r2SCAN run on monoclinic HfO2 [P21/c], interstitial W, net spin 0 μB at charge 0 and 1 μB at charge -1 (remark: the spin is unsure; a lower electronic state was found; from an extrapolated curve; such barriers missed their lab check, and real ones can be far lower) finished: classical capture barrier from the configuration-coordinate curves (electron capture at charge 0) = 0.24 eV, Marcus capture barrier (electron capture at charge 0) = 0.14 eV